formula; symmetry; method; ρ [g/cc]; energy relative to competing phases [meV per atom]; cohesive energy (E_coh) [eV atom⁻¹]; electronic DOS g(EF) [per eV per atom]
CaY₆O₆N₂; Fm3̄m, No. 225; r2SCAN; 5.30; 108; 6.57; 0.16